monoclinic Li2LaLuTe4 (space group P2/m, monoclinic) by PBEsol (remark: doubtful) -> static dielectric constant 21.5
tetragonal BaZnIn3 (space group I4mm, tetragonal) by r2SCAN -> volume per atom 27.4 Å³/atom
triclinic La3AuS6 (space group P-1, triclinic), (001)-plane biaxial strain: -2.4% by PET-OMat-S (machine-learned potential) (remark: without LO-TO splitting) -> highest Γ-point phonon frequency 342 cm^-1
rhombohedral LaNi2Mg (space group R-3m, rhombohedral) by HSE06 -> D(E) averaged from about 0.2 eV below to about 0.2 eV above EF 0.458 states/eV per atom, Fermi velocity averaged over the Fermi surface 5.096 10⁵ m/s